First-principles data

Ba2PtCu intermetallic [P2_1/m] by DFT (r2SCAN) → 5p orbital population per Ba atom (occupied states) 6.0, occupied Ba 5p band center relative to the Fermi level -14.18 eV, 5d orbital population per Pt atom (occupied states) 9.5, occupied Pt 5d band center relative to the Fermi level -2.94 eV, 3d orbital population per Cu atom (occupied states) 9.9, occupied Cu 3d band center relative to the Fermi level -2.79 eV
Sc3Au4Zn2 intermetallic [C2/m] by DFT (r2SCAN) → 3d orbital population per Sc atom (occupied states) 2.0, occupied Sc 3d band center relative to the Fermi level -2.43 eV, 5d orbital population per Au atom (occupied states) 9.6, occupied Au 5d band center relative to the Fermi level -5.17 eV, 3d orbital population per Zn atom (occupied states) 10, occupied Zn 3d band center relative to the Fermi level -7.60 eV
In2GaAlTe4 [C2] by r²SCAN+rVV10 → 5s orbital population per In atom (occupied states) 1.8, band center ε_5s − E_VBM of occupied In states -3.63 eV, 5p orbital population per In atom (occupied states) 1.2, 4s orbital population per Ga atom (occupied states) 1.2, band center ε_4s − E_VBM of occupied Ga states -7.20 eV, 4p orbital population per Ga atom (occupied states) 1.9
Rb8Sb2S [Immm] by r²SCAN+rVV10 → 4p orbital population per Rb atom (occupied states) 6.0, band center ε_4p − E_VBM of occupied Rb states -12.37 eV, 5s orbital population per Sb atom (occupied states) 1.8, band center ε_5s − E_VBM of occupied Sb states -7.23 eV, 5p orbital population per Sb atom (occupied states) 4.8, band center ε_5p − E_VBM of occupied Sb states -0.37 eV
KSb3O4Br2 [Amm2] by DFT (r2SCAN) → 3p orbital population per K atom (occupied states) 6.0, band center ε_3p − E_VBM of occupied K states -12.04 eV, 5s orbital population per Sb atom (occupied states) 1.7, band center ε_5s − E_VBM of occupied Sb states -6.68 eV, 5p orbital population per Sb atom (occupied states) 1.5, band center ε_5p − E_VBM of occupied Sb states -3.92 eV
chromium tin selenide (CrSnSe4) [C2/m] by r²SCAN+rVV10 → 3d orbital population per Cr atom (occupied states) 4.8, occupied Cr 3d band center relative to the Fermi level -1.83 eV, 5s orbital population per Sn atom (occupied states) 1.3, occupied Sn 5s band center relative to the Fermi level -7.55 eV, 5p orbital population per Sn atom (occupied states) 2.1, 4p orbital population per Se atom (occupied states) 4.4
Mg12RuIn6 [R-3] by DFT (r2SCAN) → 4d orbital population per Ru atom (occupied states) 7.9, occupied Ru 4d band center relative to the Fermi level -1.92 eV, 5s orbital population per In atom (occupied states) 1.5, occupied In 5s band center relative to the Fermi level -5.86 eV, 5p orbital population per In atom (occupied states) 3.2, occupied In 5p band center relative to the Fermi level -3.00 eV
MnTi2SbO8 [Cmmm] by r²SCAN+U → 3d orbital population per Mn atom (occupied states) 4.8, band center ε_3d − E_VBM of occupied Mn states -3.91 eV, 3d orbital population per Ti atom (occupied states) 1.9, band center ε_3d − E_VBM of occupied Ti states -4.17 eV, 5s orbital population per Sb atom (occupied states) 0.7, band center ε_5s − E_VBM of occupied Sb states -9.12 eV
LuAgOTe [P4/nmm] by DFT (r2SCAN) → 4d orbital population per Ag atom (occupied states) 9.9, band center ε_4d − E_VBM of occupied Ag states -4.66 eV, 5d orbital population per Lu atom (occupied states) 1.4, band center ε_5d − E_VBM of occupied Lu states -4.62 eV, 4f orbital population per Lu atom (occupied states) 14, band center ε_4f − E_VBM of occupied Lu states -4.83 eV
Ba12Pd6Ag [Im-3] by DFT (r2SCAN) → 5p orbital population per Ba atom (occupied states) 6.0, occupied Ba 5p band center relative to the Fermi level -14.31 eV, 4d orbital population per Pd atom (occupied states) 9.7, occupied Pd 4d band center relative to the Fermi level -2.74 eV, 4d orbital population per Ag atom (occupied states) 10, occupied Ag 4d band center relative to the Fermi level -4.24 eV
ZrAuZn11 intermetallic [C2/m] by DFT (r2SCAN) → 4d orbital population per Zr atom (occupied states) 3.8, occupied Zr 4d band center relative to the Fermi level -1.83 eV, 5d orbital population per Au atom (occupied states) 9.7, occupied Au 5d band center relative to the Fermi level -5.72 eV, 3d orbital population per Zn atom (occupied states) 10, occupied Zn 3d band center relative to the Fermi level -7.86 eV
Ag6Au5Zn intermetallic [C2/m] by DFT (r2SCAN) → 4d orbital population per Ag atom (occupied states) 9.9, occupied Ag 4d band center relative to the Fermi level -4.82 eV, 5d orbital population per Au atom (occupied states) 9.8, occupied Au 5d band center relative to the Fermi level -4.46 eV, 3d orbital population per Zn atom (occupied states) 10, occupied Zn 3d band center relative to the Fermi level -7.73 eV
C12H7N2O7Pr [Cc] by r²SCAN+rVV10 → 2p orbital population per N atom (occupied states) 3.5, band center ε_2p − E_VBM of occupied N states -4.33 eV, 1s orbital population per H atom (occupied states) 0.5, band center ε_1s − E_VBM of occupied H states -6.55 eV
Sc2Ni2Sn [P4/mbm] by DFT (r2SCAN) → 3d orbital population per Sc atom (occupied states) 1.9, occupied Sc 3d band center relative to the Fermi level -2.15 eV, 3d orbital population per Ni atom (occupied states) 8.9, occupied Ni 3d band center relative to the Fermi level -1.92 eV, 5s orbital population per Sn atom (occupied states) 1.4, occupied Sn 5s band center relative to the Fermi level -8.04 eV
potassium uranium niobium oxide (K3UNb2O9) [P-3m1] by r²SCAN+U → 3p orbital population per K atom (occupied states) 5.9, band center ε_3p − E_VBM of occupied K states -12.25 eV, 6d orbital population per U atom (occupied states) 1.6, band center ε_6d − E_VBM of occupied U states -3.72 eV, 5f orbital population per U atom (occupied states) 2.5, band center ε_5f − E_VBM of occupied U states -1.55 eV
C9H13NO6 [P21] by r²SCAN+rVV10 → 2p orbital population per N atom (occupied states) 3.5, band center ε_2p − E_VBM of occupied N states -4.49 eV
C7H5Br2NS [P21/c] by r²SCAN+rVV10 → 3p orbital population per S atom (occupied states) 4.3, band center ε_3p − E_VBM of occupied S states -1.39 eV, 4p orbital population per Br atom (occupied states) 5.0, band center ε_4p − E_VBM of occupied Br states -2.65 eV
BaCu2(PO4)2 [P-1] by r²SCAN+U → 2p orbital population per O atom (occupied states) 5.1, band center ε_2p − E_VBM of occupied O states -2.92 eV
Ca8Cu2Zn [Cm] by DFT (r2SCAN) → 3d orbital population per Cu atom (occupied states) 9.9, occupied Cu 3d band center relative to the Fermi level -2.94 eV, 3d orbital population per Zn atom (occupied states) 10, occupied Zn 3d band center relative to the Fermi level -7.14 eV
Ce6Os2Pb intermetallic [C2/m] by DFT (r2SCAN) → 6s orbital population per Pb atom (occupied states) 1.5, occupied Pb 6s band center relative to the Fermi level -8.62 eV, 6p orbital population per Pb atom (occupied states) 2.8, occupied Pb 6p band center relative to the Fermi level -1.80 eV
Y2Pd2In [C2/c] by DFT (r2SCAN) → 4d orbital population per Y atom (occupied states) 1.9, occupied Y 4d band center relative to the Fermi level -2.26 eV, 4d orbital population per Pd atom (occupied states) 9.3, occupied Pd 4d band center relative to the Fermi level -3.42 eV, 5s orbital population per In atom (occupied states) 1.2, occupied In 5s band center relative to the Fermi level -6.08 eV
NiRh4Zn2Sn [P4/mmm] by DFT (r2SCAN) → 5s orbital population per Sn atom (occupied states) 1.3, occupied Sn 5s band center relative to the Fermi level -8.78 eV, 5p orbital population per Sn atom (occupied states) 2.8, occupied Sn 5p band center relative to the Fermi level -4.58 eV
Cs2Cu(SeO4)2 [P-1] by r²SCAN+U → 2p orbital population per O atom (occupied states) 4.9, band center ε_2p − E_VBM of occupied O states -2.32 eV
Zr6RhSn2 intermetallic [P-62m] by DFT (r2SCAN) → 5p orbital population per Sn atom (occupied states) 3.0, occupied Sn 5p band center relative to the Fermi level -2.68 eV